Simulation summary

MnHPO3 (space group P2_1/c) by HSE06 → maximum magnitude of the atomic-sphere moment μ(Mn) 4.21 μ_B
CaEu2ReO6 (space group P21/c) by r²SCAN → saturation magnetic polarisation J_s 1.30 T, spin polarisation P(E_F) 100 %
Ba2AcPaN4 (space group P2/m) by r²SCAN → intraband plasma frequency 0.63 eV, RMS Fermi velocity 2.34 ×10⁵ m/s, ρλ 317 ×10⁻¹⁶ Ω m², lowest Drude plasma frequency 0.48 eV, maximum plasma energy ħω_p 0.84 eV, best-axis ρλ 181 ×10⁻¹⁶ Ω m²
CuMnFeTe4 (space group P4_122) by r²SCAN → density of states at the Fermi level with spin-orbit coupling 0.45 per eV per atom
Sr2Pd2Zn (space group Immm) by r²SCAN → intraband plasma frequency 4.67 eV, RMS Fermi velocity 6.64 ×10⁵ m/s, ρλ 15.6 ×10⁻¹⁶ Ω m², lowest Drude plasma frequency 3.94 eV, maximum plasma energy ħω_p 5.44 eV, best-axis ρλ 12.3 ×10⁻¹⁶ Ω m²
Ca3Au2Sb2 (space group C2/m) by r2SCAN+rVV10 → reflectance at a wavelength of 450 nm 50 %, reflectance at a wavelength of 550 nm 42 %, reflectance at a wavelength of 633 nm 37 %, reflectance at a wavelength of 650 nm 37 %
Ca2Ir2Si2B (space group C2/m) by r²SCAN → intraband plasma frequency 3.21 eV, RMS Fermi velocity 5.75 ×10⁵ m/s, ρλ 29.3 ×10⁻¹⁶ Ω m², lowest Drude plasma frequency 1.98 eV, maximum plasma energy ħω_p 3.83 eV, best-axis ρλ 22.5 ×10⁻¹⁶ Ω m²
Sc2Ir2Ga3 (space group C2/m) by r²SCAN → intraband plasma frequency 3.99 eV, RMS Fermi velocity 4.73 ×10⁵ m/s, ρλ 16.3 ×10⁻¹⁶ Ω m², lowest Drude plasma frequency 3.57 eV, maximum plasma energy ħω_p 4.57 eV, best-axis ρλ 14.1 ×10⁻¹⁶ Ω m²
ordered LiMg0.5Zn0.5F3 (space group R3) by r²SCAN → electron eff. mass (ab plane) 0.63 mₑ, electron effective mass along c 0.61 mₑ
Ca2Cr2O7 (space group C2/m) by r2SCAN+U → theoretical min. direct gap 0.47 eV
Tl4PaU3O12 (space group Im-3m) by r2SCAN+U shifted to the HSE06 gap → long-wavelength refractive index 2.27, optical permittivity ε_opt 5.17, n at 589 nm 2.34, Abbe number V_d 25, energy at which direct absorption first reaches 1 per micrometre 3.84 eV, theoretical energy difference ΔE (absorption onset minus band gap) 0.17 eV
Mn2HfSe6 (space group C2/m) by r2SCAN+rVV10 → number of electrons in occupied 3d states per Mn atom 5.3, barycentre of the filled part of the Mn 3d band referenced to the valence band edge E_v -3.79 eV, number of electrons in occupied 5d states per Hf atom 2.7, number of electrons in occupied 4p states per Se atom 4.5, barycentre of the filled part of the Se 4p band referenced to the valence band edge E_v -3.19 eV